| formula | case | theory | bond distance R(Al–O) [angstrom] | substrate–adsorbate bond distance d(Al–F) [angstrom] |
|---|---|---|---|---|
| bare α-Al2O3(0001) | surface Al atom (bonded to 3 O, and to F of the adsorbate; 0.2 Å above the adsorbate-free surface's top heavy atom) beside intact adsorbed CF4, coverage 0.73 per nm² | r2SCAN+rVV10 | 1.70 | 2.05 |